Computed values

[r2SCAN+rVV10] amorphous SiO2 with 4.1 OH per nm², reaction O-H* + SiMe3Cl → O-SiMe3* + HCl (first ligand exchange), 1.45 nm² cell (remark: this method missed its lab check on barriers; one patch of a glass that a learned potential made; the reference surface relaxed to a lower form): energy barrier measured from the adsorbed state = 1.25 eV, apparent activation energy (TS relative to the separated reactants) = 0.44 eV, ΔE‡_rev (adsorbed products) = 0.99 eV, effective energy barrier including the desorption step (largest climb from any state to any later state) = 1.25 eV